Calculated properties

- aluminum at the Σ9 (221)[1-10] symmetric tilt grain boundary in fcc rhodium, ground-state solute position, one solute per 0.87 nm² of boundary: r2SCAN distance from the Al solute to the nearest Rh atom 2.63 Å, net Bader charge of the Al solute 2.13 e, atomic volume of the Al solute (Voronoi) 13.7 Å^3